Compound & System & Method & Remark & Result \\
\hline
amorphous In-Ga-Zn-O (In:Ga:Zn = 1:3:2) & O atom (bonded to 3 Ga; 2.85 Å from the defect) at an O vacancy holding two H (charge +2; as one H on metal and a hydroxyl; the missing O was bonded to 1 In, 1 Ga and 2 Zn; nearest metals Ga at 1.7 Å, Zn at 2.1 Å, Zn at 2.3 Å, In at 2.8 Å and Ga at 3.5 Å) & DFT-r2SCAN & not checked against measurements; a learned potential made the glass; without the cell's charged background, about 0.2 eV higher per unit of positive charge; with the core hole its sign may differ & initial-state O 1s binding-energy shift (relative to its element's mean in the defect-free film) 1.02 eV; initial-state O 1s binding-energy shift (relative to the same atom without the defect) -0.01 eV \\
bare W(110) versus amorphous Si3N4 with 4.3 NH2 and 4.3 NH per nm² & initial uptake of tetrakis(dimethylamido)hafnium after the inhibitor trimethoxy(propyl)silane (100 Pa; a layer with a one-molecule gap in each cell wherever it stays), precursor at 10 Pa & transition-state theory on r2SCAN+rVV10 (no better than guessing on published processes) & this method missed its lab check on sticking probabilities; first steps on ideal surfaces, not a film's selectivity; one patch of a glass that a learned potential made; the slab has a lower form; this approach missed its lab check on selectivity & log10 of the uptake rate on W(110) over that on Si3N4 (150 °C) 0.8 \\